Computed values

formula & symmetry & case & functional & remark & ionization energy [eV] \\
\hline
In2Ga2AlN5 & C2 & (100) surface, 11.1 Å film & MS1 & - & 4.3 \\
PtO2 & Pa-3 & (110)-oriented surface, 10.4 Å film & HSE06 & - & 7.1 \\
AgYSe2 & P-3m1 & (10-10)-oriented surface, 13.9 Å film & GGA-PBEsol & - & 5.1 \\
MoSSe & Pmma & nanosheet, 2 layers & HSEsol & - & 5.8 \\
In5AsSb4 & I-4 & (100) surface, 10.2 Å film & HSE06 & doubtful: the cells may differ in a second way, such as a distortion that only some of them made, so their differences needn't come from the stated change & 5.1 \\
ilmenite-type SnZnO3 & R-3 & (10-11)-oriented surface, 8.7 Å film & r2SCAN+D3(BJ)-ATM & - & 7.0 \\
BaScAuS3 & P21/m & (010) surface, 7.8 Å film & GGA-PBEsol & - & 5.3 \\
HgMgS2 & Pmc2_1 & (110)-oriented surface, 10.6 Å film & PBEsol+D3(BJ) & - & 6.1 \\
Zn2CdS2Te & P3m1 & (11-20)-oriented surface, 10.2 Å film & r²SCAN & - & 5.6 \\
W2RuSe4 & P-1 & (010) surface, 13.2 Å film & HSE06 & - & 5.3 \\
Hg5SeTe4 & Cm & (010)-oriented surface, 9.1 Å film & r²SCAN & doubtful: the cells may differ in a second way, such as a distortion that only some of them made, so their differences needn't come from the stated change & 5.2 \\
ZnGeN2 & I-42d & (110)-oriented surface, 6.4 Å film & GGA-PBEsol & - & 5.9 \\
Cu2GeSe2Te & Imm2 & (100)-oriented surface, 8.1 Å film & HSE06 & doubtful: this k-mesh is coarse for a metal & 5.4 \\
PbInBa2P & P2_1/m & (010)-oriented surface, 9.5 Å film & GGA-PBEsol & - & 3.3 \\
In5As2Sb3 & Imm2 & (100) surface, 9.0 Å film & r²SCAN & - & 4.9 \\
MgBe2Se3 & Cc & (010) surface, 17.3 Å film & LDA & - & 6.0 \\
InGa3PAs3 & R3m & (11-20) surface, 4.0 Å film & HSEsol+SOC & - & 5.8 \\
GaAgCs2Cl6 & Fm-3m & (110)-oriented surface, 7.2 Å film & r²SCAN & - & 6.7 \\
WCa2O5 & C2 & (001)-oriented surface, 21.5 Å film & BLYP & - & 4.9 \\
La3BiSe2 & P-3m1 & (10-10) surface, 7.6 Å film & SCAN+rVV10 & - & 3.1 \\
CdK2Cs2P2 & R-3m & (11-20)-oriented surface, 14.4 Å film & SOGGA & - & 2.6 \\
1T-NiLi2O2 & - & (0001)-oriented surface, 9.9 Å film & PBEsol+U & - & 3.1 \\
Ga6PAs5 & C2 & (100)-oriented surface, 6.0 Å film & PBEsol+D3(BJ) & - & 5.2 \\
monoclinic wolframite-type WCuO4 & - & (001)-oriented surface, 10.0 Å film & r²SCAN & not the ground state & 7.7 \\
CaK2Br4 & C2/m & (100)-oriented surface, 6.1 Å film & HSE06 & - & 6.8 \\
Bi2AlGa & R3m & (11-20)-oriented surface, 4.5 Å film & HSE06 & - & 4.9 \\
Ba2PI & R-3m & (11-20)-oriented surface, 7.0 Å film & r²SCAN & - & 2.9 \\
Zn3SSeTe & Imm2 & (100) surface, 6.0 Å film & HSE06 & - & 5.8 \\
TiHf3S5Se3 & Cm & nanosheet, 2 layers & rVV10 & - & 5.9 \\
RhTeBr & P2_1/m & nanosheet, 1 layer & r2SCAN+D3(BJ) & - & 6.2 \\
Ag2SO3 & P2_1/c & (001)-oriented surface, 14.1 Å film & HSE06 & - & 6.7 \\
CoSrO6At & P312 & (11-20)-oriented surface, 5.2 Å film & r²SCAN & - & 5.8 \\